Computed values

orthorhombic Sc₄GaAlN₆ (Amm2) | r2SCAN | E_form: -1.63 eV atom⁻¹
orthorhombic Li₄CuAsBrCl (Imm2) | LDA | E_form: -1.00 eV atom⁻¹
tetragonal InGaAl₂P₄ (P4̄m2) | PBEsol | E_form: -0.43 eV atom⁻¹
rhombohedral platinous sulfide (R3m) | RPA@r2SCAN | E_form: -0.10 eV atom⁻¹ [measured: PtS (cooperite, P42/mmc): formation enthalpy = -81.6 kJ/mol, or -0.423 eV/atom]
TiIr2Cu (P4/mmm) | optB88-vdW (remark: doubtful: it includes the strain energy of another functional's geometry) | E_form: -0.50 eV atom⁻¹
tetragonal Sc₂ZrZn (P4/mmm) | WC (remark: doubtful: it includes the strain energy of another functional's geometry) | E_form: -0.21 eV atom⁻¹
tetragonal MgCd₅Pt₄Au₂ (I4/mmm) | PBEsol | E_form: -0.36 eV atom⁻¹
monoclinic Cd₆SSe₂Te₃ (Pm) | MACE-MPA-0 (machine-learned potential) | E_form: -0.55 eV atom⁻¹
trigonal RbNaHgF₆ (P312) | optPBE-vdW (remark: doubtful: a missing or small moment may come from starting with too little spin, or none) | E_form: -1.86 eV atom⁻¹
Mo2PtB2 (Immm) | PBEsol | E_form: -0.41 eV atom⁻¹
tetragonal Zr₂AuCu (I4/mmm) | HSE06 | E_form: -0.23 eV atom⁻¹
tetragonal NbZr₂CN₂ (I4mm) | PET-OMAD-S (machine-learned potential) | E_form: -1.42 eV atom⁻¹
CdHgZn2Te4 (R3m) | LDA | E_form: -0.30 eV atom⁻¹
tetragonal Ti₂WNi (P4/mmm) | PET-OMat-S (machine-learned potential) | E_form: -0.21 eV atom⁻¹
Sc2InAl3N6 (P3m1) | PET-MAD-S 1.6 (machine-learned potential) | E_form: -1.38 eV atom⁻¹
MgZn3Te4 (P3m1) | BLYP | E_form: -0.63 eV atom⁻¹
cubic CaAgCu₄ (F4̄3m) | vdW-DF2 (remark: doubtful: it includes the strain energy of another functional's geometry) | E_form: -0.16 eV atom⁻¹
monoclinic ordered CdAs₀.₅P₁.₅ (C2) | PBEsol | E_form: -0.08 eV atom⁻¹
orthorhombic Ti₂VMoN₂ (Imm2) | optPBE-vdW | E_form: -1.00 eV atom⁻¹
trigonal Zr₃SSe₅ (P31m) | SCAN (remark: doubtful: it includes the strain energy of another functional's geometry) | E_form: -1.60 eV atom⁻¹
HfTi2S5Se (P3m1) | rVV10 | E_form: -1.45 eV atom⁻¹
Sc2TeS (R-3m) | SevenNet-l3i5 (machine-learned potential) | E_form: -1.55 eV atom⁻¹
tetragonal NbZn₆Sn (P4/mmm) | PBEsol | E_form: 0.03 eV atom⁻¹
Mo2RhNi (Pmmm) | r2SCAN | E_form: -0.07 eV atom⁻¹